{"compound": "PtSi4Zr4", "space_group": "C2/m, No. 12", "method": "r²SCAN", "enthalpy of formation [eV atom⁻¹]": -1.1}
{"compound": "CaLaFeO4", "space_group": "I4mm", "method": "r2SCAN+U", "enthalpy of formation [eV atom⁻¹]": -2.9}
{"compound": "O4ThV", "space_group": "I41/amd, No. 141", "method": "r²SCAN", "density [g/cm3]": 6.57, "decomposition energy ΔEd (compound minus competing phases) [meV atom⁻¹]": 44, "cohesive energy per atom [eV atom⁻¹]": 7.01}
{"compound": "ScIn4F7", "space_group": "F-43m", "method": "r2SCAN+U", "total magnetic moment per atom [μ_B/atom]": 0.0}
{"compound": "Mo4O49P8Th8", "space_group": "P1, No. 1", "method": "r2SCAN+U", "mean atomic volume [Å3/atom]": 19}
{"compound": "Cs5CuSe3", "space_group": "Pmm2, No. 25", "method": "GGA-PBE", "mean atomic volume [Å3/atom]": 52}
{"compound": "Ba2Ni2O5", "space_group": "Fdd2, No. 43", "method": "GGA-PBEsol", "total magnetic moment per atom [μ_B/atom]": 0.0}
{"compound": "CoFe4Ir2Ni", "space_group": "R-3m, No. 166", "method": "r²SCAN", "density [g/cm3]": 11.87, "decomposition energy ΔEd (compound minus competing phases) [meV atom⁻¹]": 66, "cohesive energy per atom [eV atom⁻¹]": 5.41, "density of states at the Fermi level [per eV per atom]": 1.06}